First-principles data

MS2 gives a neutral platinum-site vacancy (site 2 of 5) in Pt5S4Se6 (P1, No. 1) (30-atom cell, from the pure elements) (remark: doubtful: it includes the strain energy of another functional's geometry) an energy of formation of 3.1 eV. PET-OMat-S (machine-learned potential) gives a neutral Si vacancy (site 1 of 2) in Ge3Si3N8 (C2) (28-atom cell, from the pure elements) an energy of formation of 10.1 eV. BLYP predicts that a neutral titanium-site vacancy (site 2 of 2) in Ti6ZnSn (P-6m2, No. 187) (24-atom cell, from the pure elements) has an energy of formation of 1.5 eV. PBEsol predicts that a neutral silicon-site vacancy in ZnSiO3 (C2/m, No. 12) (30-atom cell, from the pure elements) (remark: doubtful: it includes the strain energy of another functional's geometry) has an energy of formation of 13.5 eV. SevenNet-l3i5 (machine-learned potential) gives neutral oxygen in an interstitial position in Ag5CuSn2 (Pmm2, No. 25) (32-atom cell, from the pure elements) an energy of formation of -0.7 eV. r2SCAN+rVV10 gives a neutral tin-site vacancy in Si2GeSn (P-4m2, No. 115) (32-atom cell, from the pure elements) (remark: doubtful: it includes the strain energy of another functional's geometry) an energy of formation of 3.4 eV. PBEsol predicts that a neutral O vacancy (4-fold site) in MgZnGe2O6 (R3) (40-atom cell, from the pure elements) has an energy of formation of 4.7 eV. MACE-MPA-0 (machine-learned potential) predicts that a neutral titanium antisite on the hafnium site in HfTi4N5 (R-3m, No. 166) (40-atom cell, from the pure elements) has an energy of formation of 0.1 eV. PBEsol gives a neutral gold interstitial in KAuS (Cmcm, No. 63) (24-atom cell, from the pure elements) an energy of formation of 2.4 eV. PBE gives a neutral O interstitial in MnS (I-4m2) (32-atom cell, Mn-rich) an energy of formation of -1.4 eV. PBEsol predicts that a neutral Na vacancy in Na2LiN3O6 (Cm) (24-atom cell, from the pure elements) has an energy of formation of 3.7 eV. SevenNet-0 (machine-learned potential) gives a neutral oxygen-site vacancy (5-fold site) in YAlO3 (Imma, No. 74) (40-atom cell, from the pure elements) an energy of formation of 8.1 eV. RPBE gives a neutral zinc-site vacancy in Be3ZnO3Se (Pm, No. 6) (32-atom cell, from the pure elements) (remark: doubtful: it includes the strain energy of another functional's geometry) an energy of formation of 1.0 eV. PBE predicts that a neutral aluminum-site vacancy (site 4 of 5) in Al5N2PAs2 (R3m, No. 160) (30-atom cell, from the pure elements) (remark: doubtful) has an energy of formation of 2.2 eV. PBE gives a neutral sulfur-site vacancy (next to 1 Cd and 3 Zn) in MgCdZn2S4 (P3m1, No. 156) (32-atom cell, from the pure elements) an energy of formation of 3.1 eV. PBE+D4 predicts that a neutral copper antisite on the bismuth site in BiCu (P63/mmc, No. 194) (32-atom cell, Bi-rich) (remark: doubtful: it includes the strain energy of another functional's geometry) has an energy of formation of 0.9 eV. MACE-MPA-0 (machine-learned potential) gives a neutral magnesium-site vacancy in Mg2PtSi (P63/mmc, No. 194) (32-atom cell, from the pure elements) an energy of formation of -0.1 eV. r2SCAN+D3(BJ) gives a neutral tin interstitial in HfSn3S8 (Cm, No. 8) (24-atom cell, from the pure elements) (remark: doubtful) an energy of formation of 0.4 eV. LDA predicts that a neutral Co-on-Cu antisite in Cu2CoSnS4 (I-42m) (32-atom cell, from the pure elements) (remark: doubtful: it includes the strain energy of another functional's geometry) has an energy of formation of 0.0 eV. r²SCAN gives a neutral Zr vacancy in B11 ZrAg (P4/nmm) (32-atom cell, Zr-rich) an energy of formation of 2.8 eV. LDA predicts that a neutral tellurium-site vacancy (site 3 of 5) in Hg4ZnTe5 (Cm, No. 8) (30-atom cell, from the pure elements) (remark: doubtful: it includes the strain energy of another functional's geometry) has an energy of formation of 2.9 eV. LDA predicts that a neutral vanadium-site vacancy in tetragonal scheelite BiVO4 (24-atom cell, from the pure elements) (remark: doubtful: it includes the strain energy of another functional's geometry) has an energy of formation of 15.9 eV. LDA gives a neutral silicon antisite on the carbon site (site 3 of 3) in Si2CGe (Cm, No. 8) (36-atom cell, from the pure elements) an energy of formation of 0.0 eV. PET-MAD-S 1.6+D3(BJ) (machine-learned potential) predicts that a neutral Hg-on-Zn antisite in Cd2HgZnTe4 (P3m1) (32-atom cell, from the pure elements) has an energy of formation of 0.6 eV.